According to PBEsol + Boltzmann transport with a constant mean free path, orthorhombic V2IrB2 (Pnnm) (r2SCAN structure, axes c < a < b) (remark: not checked against measurements) has a Δρ⊥/ρ0 (orbital, averaged over three axes, Bλ = 100 T·nm) of 1.9 %, a Δρ⊥/ρ0 (orbital, averaged over three axes, Bλ = 1000 T·nm) of 43 %, a longitudinal Lorentz-force magnetoresistance Δρ/ρ0 (three-axis mean, B × mean free path = 100 T nm) of 0.99 % and a longitudinal Lorentz-force magnetoresistance Δρ/ρ0 (three-axis mean, B × mean free path = 1000 T nm) of 18 %.